DFT results

Task: estimate the r2SCAN result for Bi on Sn's site in rutile SnO2 (P42/mnm) (charge +1, atom: Sn with 6 O at 2.05 to 2.09 Å, 3.2 Å from the defect).
Answer: Bader charge of Sn (ground state) 2.58 e and change in the Bader charge of Sn (from the perfect crystal) 0.00 e

Q: What does r2SCAN+rVV10 give for one Sn atom on free-standing monolayer 1H-MoS2 with Nb in place of one Mo (where it lands)?
A: The Bader charge of Sn is 0.77 e, the Hirshfeld moment of Sn is 0.62 μB, the net spin moment is 1 μB and the shortest Sn-S distance is 2.60 Å.

Q: What does r2SCAN give for Sn_Hf-N_O in monoclinic hafnium oxide (P2_1/c) (charge -1, on the O site with 4 Hf at 2.14 to 2.25 Å, atom: Sn with 6 O at 2.05 to 2.54 Å and 1 N at 2.06 Å, part of the defect)?
A: The Bader charge of Sn (ground state) is 2.46 e.

Task: estimate the r2SCAN result for N-site Sn at an IDB* on the (10-10) plane in aluminum nitride (P6_3mc) (charge -1).
Answer: Bader charge of Sn (on the site nearest the fault plane) -2.75 e, distance from Sn to its nearest atom (on the site nearest the fault plane) 2.318 Å, Bader charge of Sn (far from the fault) -2.70 e and distance from Sn to its nearest atom (far from the fault) 2.324 Å

Q: What does r2SCAN give for Sn on Si's site next to interstitial O in alpha-quartz SiO2 (P3221) (charge -2, atom: Sn with 5 O at 1.95 to 2.04 Å, part of the defect)?
A: The Bader charge of Sn (ground state) is 2.55 e.